PBE predicts that B substituting for Si (site 2 of 2) in GeSi2N4 (Cc) (1 in 8) has a theoretical widest gap near the Fermi level of 3.441 eV and a theoretical gap between filled and empty levels of 0.000 eV.

PBEsol gives ScGe2NbO8 (I-4m2) an elastic Debye temperature of 610.0 K.

PET-OMat-S (machine-learned potential) gives hafnium substituting for titanium (Hf_Ti) (site 1 of 3) in ordered Zr0.5Ti0.5N (Pm) (substituted fraction x = 1/6) a substitution energy of -0.22 eV.

PBE gives FeNi4 (C2/m) a lattice constant a of 7.905 Å, a lattice constant b of 3.541 Å and a lattice constant c of 5.588 Å.

PBE gives the MoSiC2 (11-20) surface (P3m1) (t_film = 9.4 Å) a mean distance to the nearest neighbour of 1.901 Å, a distance between the film's outermost nuclei of 8.034 Å and a shortest distance between two atoms of 1.811 Å.

PBEsol predicts that Ni2AgTe4 (Fd-3m) has a volume of 23.7 Å³/atom.

RPBE predicts that the WC-type VN (11-20) surface (P-6m2) (t_film = 6.9 Å) has a density of states within about 0.2 eV of the Fermi level of 0.683 states/eV per atom.

vdW-DF2 gives the ferroelectric NbLiO3 (11-20) surface (t_film = 7.8 Å) an electron affinity of 4.54 eV. Experiment gives NbLiO3 (R3c) an electron affinity of 1.5 eV.

PBE predicts that the (11-20) surface of wurtzite ZnS (P63mc) (5.8 Å film) has a mean distance to the nearest neighbour of 2.294 Å, a distance between the film's outermost nuclei of 4.069 Å and a shortest distance between two atoms of 2.264 Å.

r2SCAN predicts that hafnium on a lattice site (Hf_Cu) in fcc Cu (substituted fraction x = 1/27) has a lattice constant a of 3.621 Å, a mean distance from the doped site to its 12 nearest neighbours of 2.612 Å and a change in volume per atom of 3.609 %.

PBEsol predicts that ordered TiGaSn0.5Ge0.5 (P4mm) has a lattice constant a of 4.044 Å and a lattice constant c of 6.475 Å.

PBEsol predicts that HfZrN2 (P-6m2) has a density of states within about 0.4 eV of the Fermi level of 0.252 states/eV per atom.

LAK gives Al2SrSi2 (P-3m1) a density of states within about 0.4 eV of the Fermi level of 0.067 states/eV per atom.

HSE06@PBE gives the t-ZrO2 (100) surface (t_film = 3.6 Å) a theoretical smallest direct gap of 5.548 eV. Measurements on ZrO2 (tetragonal, P42/nmc) find a smallest direct gap of 5.87 eV (film, nanostructure, 5 nm layers in Al2O3 nanolaminate, Al2O3 absorption subtracted, optical transmission and reflection).

HSEsol predicts that the neutral silicon vacancy (V_Si) (site 6 of 7) in GeSi11 (Pmm2) (supercell size: 24 atoms) has a theoretical gap between filled and empty levels of 0.000 eV.

PBE gives HgCd5STe5 (P3m1) a lattice constant a of 4.607 Å and a lattice constant c of 22.66 Å.

PBE gives the Pb3SSeTe (100) surface (I4mm) (t_film = 8.7 Å) (remark: doubtful: it includes the strain energy of another functional's geometry) a surface energy of 0.13 J/m2.

r2SCAN gives the Li3Cl2I (110) surface (I4/mmm) (t_film = 8.2 Å) a surface energy of 0.05 J/m2.

LDA gives the ordered Hf0.5Zr0.5In (010) surface (P2_1/m) (t_film = 10.2 Å) a density of states within about 0.2 eV of the Fermi level of 0.790 states/eV per atom.

PBE predicts that the Ga2AlIn3N6 (10-10) surface (P31m) (t_film = 10.1 Å) has an ionization potential of 5.38 eV.

PBE gives the AlAuS3 (010) surface (Cc) (t_film = 16.9 Å) an electron affinity of 5.65 eV.

PBE predicts that arsenic substituting for selenium (As_Se) (site 1 of 4) in a sheet of Sn2GeS2Se4 (As doping level: 25%) has a theoretical gap between filled and empty levels of 0.000 eV.

AM05 gives NaI3O8 (P-4) a volume of 16.1 Å³/atom.

PBEsol gives CdRb2Cl4 (I4/mmm) a theoretical widest gap near the Fermi level of 3.154 eV and a theoretical gap between filled and empty levels of 3.154 eV.